Calculated properties

formula; space group; case; theory; remark; result
Ba2ZrPbO6; Fm-3m; -; vdW-DF2; -; "calculated maximum bandgap in the neighbourhood of the Fermi energy 2.228 eV; calculated E_LUMO − E_HOMO 2.228 eV"
Cu₅Pt; P3̄m1; (101̄0) face, d_slab = 9.0 Å; PBEsol; -; "⟨dNN⟩ 2.486 Å; film thickness (nucleus to nucleus) 7.911 Å; separation of the closest pair of atoms 2.444 Å"
ordered In₀.₅Ga₀.₅Se; P6₃mc; 2D form, number of layers: 1; LDA; doubtful; ionisation energy 6.2 eV
ordered Sn₀.₅Ge₀.₅O₂; I4̄m2; (100) face, d_slab = 7.8 Å; HSE06@PBE; -; electron affinity (EA) 4.8 eV
ordered Zr₀.₂₅Ti₀.₇₅O₂; P1; neutral lithium interstitial defect (Liᵢ), 24-atom supercell; PBE; -; maximum host-atom displacement Δr_max 0.238 Å
BiSb₃STe₅; R3m; substitutional selenium on the tellurium site (Se_Te) (site 1 of 5), 1 in every 20 substituted; PBE+D3(BJ); -; "lattice parameter a 4.224 Å; average distance from the impurity site to the 3 nearest atoms 2.834 Å; volume change per atom -0.713 %"
In₂NP; R3m; neutral vacancy on the indium sublattice (V_In) (next to 3 N and 1 P), vs. pure elements, 28 atoms/cell; PBE; -; ΔEf 3.5 eV
bcc In; -; -; r²SCAN+SOC; doubtful; DOS within ~0.4 eV of EF 0.523 states/eV per atom